Calculated properties

When the Cu-Sn pair (Cuᵢ–Sn_Si) in low quartz (SiO₂) (charge +2, spin 1/2, about C1 symmetry, nucleus: O with 1 Si at 1.67 Å, 1 Sn at 1.97 Å and 1 Cu at 2.09 Å, 2.09 Å from the atom with the most spin) is calculated with DD-PBE0 on HSE06 geometries, the isotropic hyperfine parameter a for ¹⁷O is -31.8 MHz, the axial component of the ¹⁷O hyperfine tensor, (A∥ − A_iso)/2 is -6.45 MHz, the quadrupolar coupling constant χ of oxygen-17 is 5.43 MHz and the Voronoi spin population of the atom is 0.031 electrons.
When the Li-Ca pair (Liᵢ–Ca_Hf) in monoclinic HfO₂ [P2₁/c] (charge 0, spin 1/2, about C1 symmetry, nucleus: O with 2 Hf at 2.07 to 2.12 Å, 1 O at 2.29 Å and 1 Ca at 2.36 Å, with the most spin) is calculated with r²SCAN on HSE06 geometries (remark: this charge is never the stable one; in a test radical the isotropic part was over 25% off the all-electron value), the isotropic hyperfine parameter a for ¹⁷O is -85.4 MHz and the axial component of the ¹⁷O hyperfine tensor, (A∥ − A_iso)/2 is -83.1 MHz.
When the N-Al pair (N_O–Al_Ti) in anatase (TiO₂) (charge +1, spin 1/2, about Cs symmetry, nucleus: O with 1 Al at 1.89 Å and 2 Ti at 1.90 to 1.96 Å, 2.66 Å from the atom with the most spin, mean of 2 alike) is calculated with DD-PBE0 on HSE06 geometries, the isotropic hyperfine parameter a for ¹⁷O is -10.1 MHz, the axial component of the ¹⁷O hyperfine tensor, (A∥ − A_iso)/2 is -2.04 MHz, the quadrupolar coupling constant χ of oxygen-17 is -1.06 MHz and the Voronoi spin population of the atom is 0.013 electrons.
We ran r²SCAN on HSE06 geometries on the Y-Ti pair (Y_Zr–Ti_Zr) in monoclinic ZrO₂ (charge 0, spin 1/2, about C1 symmetry, nucleus: O with 1 Ti at 2.07 Å and 3 Zr at 2.19 to 2.48 Å, 2.66 Å from the atom with the most spin) (remark: a lower, rearranged state exists; in a test radical the isotropic part was over 25% off the all-electron value) and found that its isotropic hyperfine parameter a for ¹⁷O is -5.60 MHz and its axial component of the ¹⁷O hyperfine tensor, (A∥ − A_iso)/2 is -5.11 MHz.
We ran HSE06 on the Zr-Li pair (Zr_Ga–Li_Ga) in β-Ga₂O₃ (charge +1, spin 1, on the Ga site with 4 O at a mean 1.84 Å and the Ga site with 6 O at a mean 2.00 Å, about C1 symmetry, nucleus: O with 3 Ga at 1.86 to 2.00 Å, 4.95 Å from the atom with the most spin) and found that its isotropic hyperfine parameter a for ¹⁷O is -14.8 MHz, its axial component of the ¹⁷O hyperfine tensor, (A∥ − A_iso)/2 is -10.5 MHz, its quadrupolar coupling constant χ of oxygen-17 is 3.89 MHz, its asymmetry parameter η is 0.12, its Voronoi spin population of the atom is 0.117 electrons and its site-projected net spin of s character (PAW sphere) is 0.004 electrons.
We ran PBEsol on HSE06 geometries on the Zn-Mg pair (Zn_Al–Mg_Al) in corundum (Al₂O₃) (charge -1, spin 1/2, about C1 symmetry, nucleus: O with 2 Al at 1.86 to 1.97 Å, 1 Mg at 1.98 Å and 1 Zn at 2.08 Å, with the most spin) (remark: HSE06, which gave the structure, may spread the hole too far) and found that its isotropic hyperfine parameter a for ¹⁷O is -21.8 MHz, its axial component of the ¹⁷O hyperfine tensor, (A∥ − A_iso)/2 is -57.2 MHz, its quadrupolar coupling constant χ of oxygen-17 is -7.04 MHz and its Voronoi spin population of the atom is 0.360 electrons.
We ran DD-PBE0 on HSE06 geometries on La on Zr's site next to Sc on Hf's site in HfZrO4 [Pc] (polar orthorhombic phase, Hf and Zr in alternate (001) planes, charge -1, spin 1/2, about C1 symmetry, nucleus: O with 1 Zr at 2.11 Å, 2 Hf at 2.13 to 2.25 Å and 1 La at 2.46 Å, 4.68 Å from the atom with the most spin) (remark: this charge is never the stable one) and found that its isotropic hyperfine parameter a for ¹⁷O is -3.21 MHz, its axial component of the ¹⁷O hyperfine tensor, (A∥ − A_iso)/2 is -2.53 MHz, its quadrupolar coupling constant χ of oxygen-17 is -1.55 MHz and its Voronoi spin population of the atom is 0.014 electrons.
We ran PBEsol on HSE06 geometries on a Co atom occupying an Y lattice site (Co_Y) in cubic Y₂O₃ [Ia-3] (charge +2, spin 3, on the Y site with 6 O at a mean 2.28 Å, about C1 symmetry, nucleus: O with 3 Y at 2.25 to 2.35 Å, 2.85 Å from the atom with the most spin) (remark: a lower, rearranged state exists) and found that its isotropic hyperfine parameter a for ¹⁷O is -3.53 MHz, its axial component of the ¹⁷O hyperfine tensor, (A∥ − A_iso)/2 is -14.6 MHz, its quadrupolar coupling constant χ of oxygen-17 is -9.71 MHz and its Voronoi spin population of the atom is 0.594 electrons.